* trigonal Cl1 I1 Pb2 S1 (space group P3m1, trigonal): r2SCAN meta-GGA r2SCAN gap without the coupling 2.04 eV
* orthorhombic Cu1 Sc2 Zn3 (space group Pmm2, orthorhombic): r2SCAN meta-GGA volume 16.6 Å³/atom